First-principles data

PBEsol gives PtRhAl2 (space group I4/mmm) a θD from elastic constants of 397.7 K.

PBEsol predicts that La2YLuO6 (space group P21/c) has a θD from elastic constants of 415.3 K.